crystal; method; shortest bond from adsorbate Si to surface Cu [Å]; shortest bond from adsorbate H to surface Cu [Å]; longest Si-H bond length within the adsorbate [Å]
SiH4(ads) on Cu(111); rev-vdW-DF2; 2.42; 1.64; 1.66